* LuNbSi2 in Pmc21, orthorhombic, on the lattice of ScNbSi2: revPBE electronic density of states near the Fermi level (within about 0.2 eV) 0.238 states/eV per atom
* Mo3Fe3Ga2 in R-3m, rhombohedral: MACE-MPA-0 (machine-learned potential) arithmetic mean of the Voigt and Reuss shear moduli 53.01 GPa, Hill-averaged Young's modulus 145.5 GPa, elastic constant C11 283.6 GPa, elastic constant C12 135.5 GPa, elastic constant C13 129.0 GPa, elastic constant C33 365.3 GPa
* TiPt2SeTe5 in P3m1, trigonal, on the lattice of HfPt2SeTe5: PBE+D3(BJ) mean nearest-neighbour (NN) spacing 2.692 Å, mean Ti-site bond distance (CN = 6) 2.740 Å
* ScInN2 in Cmmm, orthorhombic: PBEsol (remark: doubtful: it includes the strain energy of another functional's geometry) E_f -0.91 eV/atom
* IrNi3Si4 in Pm, -1% biaxial strain in the (100) plane: MACE-MPA-0 (machine-learned potential) strain-induced change in total energy 1.916 meV per atom, half-trace of the in-plane stress tensor (compression negative) -2.437 GPa
* tetragonal ZrO2, +2% biaxial strain in the (110) plane, other dimensions held: GW (G₀W₀@PBE) calculated band gap 5.43 eV [measured: unstrained ZrO2 (tetragonal, P42/nmc): band gap 5.8 eV]
* SnO in F-43m: MACE-MPA-0 (machine-learned potential) (remark: doubtful: it includes the strain energy of another functional's geometry) E_f -0.91 eV/atom [measured: SnO (P4/nmm): formation enthalpy -285.8 kJ/mol (298 K)]
* WSeTe in P63mc, -0.75% biaxial strain in the (0001) plane: HSE06 calculated band gap 1.12 eV
* Mo2S3Se in P3m1: r2SCAN+rVV10 electronic density of states near the Fermi level (within about 0.2 eV) 0.375 states/eV per atom
* MnCoS in P4/nmm, tetragonal: PBEsol (remark: doubtful) energy relative to the ordered F-43m structure 66.35 meV per atom
* Na2TaNbO6 in P4mm, tetragonal: PBE ρ_calc 5.448 g/cm3, mean nearest-neighbour (NN) spacing 2.068 Å, unit-cell parameter a 3.959 Å, c-axis length 8.087 Å, mean Na-site bond distance (CN = 12) 2.830 Å
* CsCrP2Se7 in C2, monoclinic: MACE-MPA-0 (machine-learned potential) V/N 31.3 Å3/atom
* NbZrTi2Si4 in Pmmm: PBEsol ρ_calc 5.304 g/cm3, mean nearest-neighbour (NN) spacing 2.597 Å, unit-cell parameter a 3.632 Å, cell length b 4.455 Å, c-axis length 7.589 Å, mean Nb-site bond distance (CN = 12) 2.847 Å
* MnSnSe3 in R3, rhombohedral, -1% uniaxial strain along [0001]: HSE06 largest atomic spin magnetic moment 4.376 μB
* AgPd2Sn in R3m, rhombohedral: PBEsol E_f -0.35 eV/atom
* Ag4WO4 in I4/mmm, tetragonal: r²SCAN m_e* 0.32 mₑ